r²SCAN predicts that Hf2BN (Cmcm, #63) has an E_f of -1.34 eV per atom.
HSE06 predicts that RhRuWLi (F-43m, #216) has a theoretical energy gap of 0.00 eV.